Simulation summary

NbZr3O3NS4 in P21, #4 by r2SCAN => volume 15.3 Å³/atom
Ti3MgN4 in Pm-3m, #221 by r2SCAN => volume 9.5 Å³/atom
Ta2W3Ge2Si8 in P4/nmm by r²SCAN+rVV10 => volume 14.1 Å³/atom
Zn3Ni5 in Cmmm, #65 by r2SCAN => volume 11.3 Å³/atom